Simulation summary

Task: estimate the r2SCAN+SOC result for the neutral Ca vacancy in cubic CaLaPt$_4$ in F-43m (24-site supercell).
Answer: average DOS within approximately ±0.4 eV of the Fermi level 0.575 states/eV per atom

Q: What does HSE06 hybrid DFT give for a phosphorus-for-selenium substitution in Pb₃SSeTe in P2₁/m (substitution level 1/4)?
A: The theoretical largest spacing between adjacent energy levels near the Fermi level is 1.040 eV and the theoretical occupied-unoccupied gap is 0.000 eV.

Q: What does HSE06 hybrid DFT give for WGe2 in Fmmm?
A: The average DOS within approximately ±0.4 eV of the Fermi level is 0.154 states/eV per atom.

Q: What does DFT-LDA give for triclinic AsNbO$_4$ in P-1?
A: The hole eff. mass (directional harmonic avg.) is 1.676 m_e.